Simulation summary

* CdHgTe<sub>2</sub> [P3m1], (11-20) face, 6.9 Å thin film: hybrid DFT (HSE06) theoretical energy gap 2.09 eV
* Sc<sub>2</sub>Nb<sub>2</sub>AuAg [Cm], (010) face, 7.6 Å thin film: DFT (r2SCAN) theoretical energy gap 0.00 eV